First-principles data

Calculations on CGeSnY4 (space group Cmcm) with r2SCAN yield a zz component of the Sn electric-field-gradient tensor in its principal axis system of -8.20 ×10²¹ V/m², an EFG asymmetry (Sn) of 0.01, a zz component of the Ge electric-field-gradient tensor in its principal axis system of -5.63 ×10²¹ V/m², an EFG asymmetry (Ge) of 0.05, a modulus of the germanium nuclear quadrupole coupling e²Qq/h of 26.7 MHz and a highest Ge NQR frequency of 4.44 MHz.